* BaCdPt (space group P4/nmm, tetragonal): SOGGA volume 25.7 Å³ per atom
* ZrGeO₄ (space group P4/nbm, tetragonal): rev-vdW-DF2 (remark: doubtful) hole mass (harmonic mean over directions) 3.116 m_e